Computed values

Cu2CdGeS4 (I-42m) by DFT-r2SCAN → bandgap pressure coefficient α_P 55.2 meV/GPa, computed bandgap volume deformation potential α_V -4.27 eV, computed dE_g^dir/d ln V -4.27 eV, bulk modulus −V(∂P/∂V) 77.3 GPa
Ca₄Mg₄O₁₇P₄F₃ (C2) by DFT-r2SCAN → bandgap pressure coefficient α_P 3.6 meV/GPa, computed bandgap volume deformation potential α_V -0.35 eV, computed dE_g^dir/d ln V -0.36 eV, bulk modulus −V(∂P/∂V) 97.5 GPa
BaTi(PO4)2 (C2/m) by DFT-r2SCAN → bandgap pressure coefficient α_P 46.6 meV/GPa, computed bandgap volume deformation potential α_V -2.81 eV, computed dE_g^dir/d ln V -2.82 eV, bulk modulus −V(∂P/∂V) 60.3 GPa
indium oxide fluoride (InOF) (P4₁2₁2) by DFT-r2SCAN → bandgap pressure coefficient α_P 39.7 meV/GPa, computed bandgap volume deformation potential α_V -5.00 eV, computed dE_g^dir/d ln V -5.00 eV, bulk modulus −V(∂P/∂V) 126 GPa
thallium palladium chloride Tl₂PdCl₄ (P4/mmm) by r2SCAN+rVV10 → bandgap pressure coefficient α_P -228 meV/GPa, computed bandgap volume deformation potential α_V 4.45 eV, computed dE_g^dir/d ln V 2.23 eV, bulk modulus −V(∂P/∂V) 19.5 GPa
silver mercury gallium telluride AgHg₂GaTe₄ (I4̄2m) by r2SCAN+rVV10 → bandgap pressure coefficient α_P 66.3 meV/GPa, computed bandgap volume deformation potential α_V -3.06 eV, computed dE_g^dir/d ln V -3.06 eV, bulk modulus −V(∂P/∂V) 46.1 GPa
N₄H₁₆HgBr₆ (P4/mnc) by r2SCAN+rVV10 → bandgap pressure coefficient α_P -31.1 meV/GPa, computed bandgap volume deformation potential α_V 0.55 eV, computed dE_g^dir/d ln V 0.27 eV, bulk modulus −V(∂P/∂V) 17.6 GPa
C₄H₆N₄O (P2₁/c) by r2SCAN+rVV10 → bandgap pressure coefficient α_P -67.3 meV/GPa, computed bandgap volume deformation potential α_V 1.38 eV, computed dE_g^dir/d ln V 1.00 eV, bulk modulus −V(∂P/∂V) 20.5 GPa
MnLaTeO₆ (C2/c) by r2SCAN+U → bandgap pressure coefficient α_P -1.2 meV/GPa, computed bandgap volume deformation potential α_V 0.16 eV, computed dE_g^dir/d ln V 0.20 eV, logarithmic volume derivative of the magnetic moment 0.17, bulk modulus −V(∂P/∂V) 133 GPa
zinc beryllium telluride ZnBeTe₂ (Pmc2₁) by r2SCAN+rVV10 → bandgap pressure coefficient α_P -32.3 meV/GPa, computed bandgap volume deformation potential α_V 1.81 eV, bulk modulus −V(∂P/∂V) 56.0 GPa
yttrium copper oxide YCu₂O₄ (C2/c) by DFT-r2SCAN → bandgap pressure coefficient α_P -4.6 meV/GPa, computed bandgap volume deformation potential α_V 0.79 eV, computed dE_g^dir/d ln V 0.65 eV, logarithmic volume derivative of the magnetic moment 0.18, bulk modulus −V(∂P/∂V) 170 GPa
K2Hg2(SO3)Cl4 (P21/m) by DFT-r2SCAN → bandgap pressure coefficient α_P -44.5 meV/GPa, computed bandgap volume deformation potential α_V 0.97 eV, computed dE_g^dir/d ln V 0.77 eV, bulk modulus −V(∂P/∂V) 21.9 GPa